Simulation summary

PBE predicts that Al5 Co2 Cu3 (space group P4/mmm, no. 123) has a magnetic moment of 0.07 μB/atom. PBEsol predicts that Co1 Ru1 (space group R-3m, no. 166) (remark: not the ground state) has a magnetic moment of 0.49 μB/atom. PBE+U predicts that Mg3 O8 V2 (space group Cmce, no. 64) has a magnetic moment of 0.00 μB/atom. PBE predicts that Fe9 Ta1 V2 (space group P4/mmm, no. 123) has a magnetic moment of 1.21 μB/atom. PBE predicts that VTiCoSi2 (space group I-4m2) (on the lattice of ZrTiCoSi2) has a magnetic moment of 0.53 μB/atom. PBE gives a two-dimensional structure of S1 Se1 V1 (in the MoSSe lattice) a magnetic moment of 0.30 μB/atom. HSEsol gives molysite (FeCl₃) (remark: not the ground state) a magnetic moment of 1.25 μB/atom. r2SCAN predicts that Ag1 Fe4 Mn3 O12 (space group C2/m, no. 12) has a magnetic moment of 0.17 μB/atom.